DFT results

an O dangling bond (backed by two Al) near the interface of amorphous Al2O3 on monolayer MoS2 (1.6 Å into the amorphous Al2O3 from interface 1, total charge 0, reaction: O-H + H′2 → O-H′ + HH′) was studied in RPBE (remark: one path at one site in one model; an end point may not be fully relaxed; more than one step, with one saddle converged; not checked against measurements), where its energy of the transition state with respect to a lone neutral passivated site and a free H2 molecule equals 1.71 eV.